the S-decorated V_O near the interface between Al₂O₃ and GaN(0001) (depth 0.8 Å in a-Al₂O₃ from interface 1 with the Ga face (0001) of GaN) was studied in r2SCAN meta-GGA (remark: one site in one model; not checked against measurements), where its energy gain on capture of a free S atom (positive if bound) without change of the charge state +1 equals 3.06 eV, its energy gain on capture of a free S atom (positive if bound) without change of the charge state 0 equals 4.71 eV and its energy released on binding a free S atom with the Fermi level at the bottom of the GaN conduction band equals 4.71 eV.

Within HSE06 hybrid DFT, the Si-Si + S complex at a regular bond near the Si₄O₅N₂/Si(001) interface (0.1 Å into the a-Si₄O₅N₂ from interface 2) (remark: one site in one model; a lower state of another sort isn't counted; the passivant doesn't stay bonded at the defect; includes a wider rearrangement of the stack; not checked against measurements) is found to have an energy gain on capture of a free S atom (positive if bound) without change of the charge state 0 of 3.51 eV, a S binding energy with respect to the isolated atom, Fermi energy at the valence-band edge of Si (positive if binding is favourable) of 3.51 eV, a binding energy referenced to a single S atom in vacuum (Fermi level midway between the Si VBM and CBM, positive for exothermic binding) of 3.51 eV and a BE relative to gas-phase atomic S (EC − EF = 0 in Si, positive = favorable binding) of 3.51 eV.